Computed values

L10 CuPd (P4/mmm); MEAM (force field) (remark: doubtful: the cell and its end members may not have kept one structure); enthalpy of mixing ΔH_mix with respect to pure Fm3̄m palladium and Fm3̄m copper -162.0 meV per atom